| crystal | symmetry | method | static relative permittivity | experiment |
|---|---|---|---|---|
| Ca4Ti3O10 | Pbca | r2SCAN | 195.0 | - |
| YPO4 | P21/c | r2SCAN | 11.7 | YPO4 (xenotime, I41/amd): static permittivity = 8.1 (natural mineral) |
| SnCa2Te3 | Immm | r2SCAN and r2SCAN+rVV10 | 47.0 | - |
| TaGaO4 | I41md | r2SCAN | 35.9 | - |
| AgRb2I3 | Pnma | r2SCAN and r2SCAN+rVV10 | 5.6 | - |
| NbNiLaBaO6 | P1 | r2SCAN+U and HSE06 | 31.5 | - |
| Sr3Sn2O7 | I4/mmm | r2SCAN | 25.3 | - |
| CrAgP2Se6 | C2 | r2SCAN+rVV10 and PBEsol+U | 14.5 | - |
| ordered BaTe0.25S0.75 | Cmmm | r2SCAN and r2SCAN+rVV10 | 13.6 | - |
| Co(N2H5)2(SO4)2 | P-1 | r2SCAN+U+rVV10 and HSE06 | 5.9 | - |
| SnCuYS3 | Ama2 | r2SCAN | 19.9 | - |
| ZrMgO3 | R3c | r2SCAN | 18.3 | - |